Simulation summary

| Crystal | Space group | Theory | Calculated direct band gap [eV] |
|---|---|---|---|
| KNaBe2F6 | P1, #1 | HSE06 | 9.14 |